Simulation summary

2H-AlN, (Zn_{Al}–Zr_{Al}) defect complex, charge +1, spin 1/2, about Cs symmetry, nucleus: N with 4 Al at 1.89 to 1.90 Å, 2.92 Å from the atom with the most spin by DD-PBE0 on HSE06 geometries -> isotropic ¹⁴N hfcc 2.57 MHz, nitrogen-14 anisotropic hyperfine parameter (A∥ − a)/2 2.63 MHz, CQ(¹⁴N) 0.31 MHz, integrated spin magnetization in the atom's Voronoi volume 0.046 electrons
hydroxylated anatase TiO2 (001) facet with 4.7 singly coordinated OH groups per nm², C atom (in C11H19O2Ti; bonded to 3 C and Ti; one of 5 alike) of the adsorbed product of the step O-Ti(C5Me5)(OMe)2* + H2O → O-Ti(C5Me5)(OH)(OMe)* + MeOH (earlier: Ti(C5Me5)(OMe)3 binds at O-H and loses OMe as MeOH), adsorption density 0.78 nm⁻² by HSE06 ΔSCF on r2SCAN+rVV10 geometries (remark: not checked against measurements; the real surface's full reconstruction is left out; the product may have lower forms) -> core-level C 1s binding-energy shift (relative to C bonded to 3 C and Ti in gaseous Ti(C5Me5)(OMe)3) 0.84 eV
monoclinic HfO2 (space group P21/c), Sn on Hf's site next to interstitial Li, net spin 0 μB at charge +1 and 1 μB at charge 0 by HSE06 (remark: one charge is never the lowest (negative U); from an extrapolated curve; such values missed their lab check) -> Franck–Condon relaxation energy in charge state 0 after a vertical transition from charge state +1 1.22 eV, Huang–Rhys factor in charge state 0, starting from the geometry of charge state +1 27
Cl transport along the Σ5 (001) twist grain boundary in fcc Cu by PBEsol (remark: the same calculation in r2SCAN missed its lab check) -> E_seg relative to the most stable bulk Cu site (negative = bound) -0.80 eV
individual Si atom on the (100) surface of Al by r2SCAN+rVV10 (remark: this method missed its lab check on barriers) -> surface migration energy by the hopping mechanism, easiest direction 1.000 eV, surface exchange barrier 0.612 eV
amorphous InGaZnO4, O atom (bonded to 1 In, 2 Ga and 1 Zn; 3.23 Å from the defect) at an O vacancy with one H 2.3 Å away (charge +1; as H on metal; the missing O was bonded to 1 In, 1 Ga and 2 Zn; the metals nearest to the vacant site are Ga at 2.0 Å, Zn at 2.2 Å, Zn at 2.4 Å, In at 3.0 Å and Ga at 3.1 Å) by r²SCAN (remark: such values missed their lab check; a learned potential made the glass) -> ¹⁷O quadrupole coupling C_Q (eQV_zz/h) -2.60 MHz, EFG asymmetry parameter η 0.33
bare GaN(0001)-2×2 surface with Ga adatoms, neutral S atom on N's site, surface cell area 1.05 nm² by r2SCAN+rVV10 (remark: the polar slab has an unscreened field) -> mean S–host bond distance with S in the 2nd atomic layer 2.33 Å, mean S–host nearest-neighbor distance in the fourth atomic layer 2.28 Å, average S–host bond length for S in the sixth atomic layer 2.25 Å
GaSb(110) surface without adsorbates, recoil ejection of Ga from the surface, outward normal impulse on the gallium atom, bound to the surface via 3 antimony neighbors and recessed 0.77 Å from the highest atom, recoil energy 5.505 eV, one trajectory in a 1.58 nm² cell at 0 K by r2SCAN molecular dynamics -> height gained by the gallium atom after 121.84 fs 3.58 Å, height gained by the gallium atom after 143.61 fs 4.02 Å, height gained by the gallium atom after 173.87 fs 4.55 Å, height gained by the gallium atom after 208.25 fs 5.08 Å
4H-SiC, (Be_{Si}–Ti_{Si}) defect complex, 4H polytype, charge -2, on the Si site with 4 C at 1.89 to 1.90 Å and the Si site with 4 C at 1.88 to 1.89 Å, atom: Ti with 4 C at 1.93 to 2.09 Å, part of the defect by r2SCAN ΔSCF (remark: such values missed their lab check, which had only other elements) -> Ti 2p XPS chemical shift vs. Ti on the Si site (q = 0) -1.08 eV, Ti 2p initial-state CLS vs. Ti_Si (q = 0) -1.08 eV, final-state contribution to the Ti 2p core-level shift relative to Ti on the Si site in charge state 0 0.00 eV
interstitial B at the Σ11 (113)[1-10] symmetric tilt grain boundary in fluorite CoSi2, solute coverage of 1.07 nm⁻² by PBEsol + Landauer transport (remark: the same calculation in r2SCAN missed its lab check on pure metals' clean boundaries; the solute hardly binds there; the solute's site lies off the boundary plane; may not be converged) -> solute-induced increase in specific grain boundary resistance 0.41 fΩ m²
first-order saddle point on the gas-phase protolysis pathway from NbCl5 + CH3SH to Nb(CH3S)Cl4 + HCl, singlet reaction channel by ωB97X-D3(BJ) -> absolute value of the imaginary frequency 493 1/cm, net charge of the first reactant fragment from Hirshfeld population analysis -0.03 e
a-In–Ga–Zn–O with cation ratio In:Ga:Zn = 2:3:1, Ga atom (bonded to 4 O; 3.56 Å from the defect) at interstitial H (charge -1; as H on metal; nearest metals Zn at 1.7 Å, Zn at 2.0 Å, In at 2.4 Å, In at 2.8 Å and Ga at 3.6 Å) by r²SCAN (remark: such values missed their lab check; a learned potential made the glass; usually not the lowest form at this charge; includes a lasting rearrangement of the glass) -> ⁷¹Ga NMR quadrupolar coupling parameter C_Q -17.4 MHz, EFG asymmetry parameter η 0.77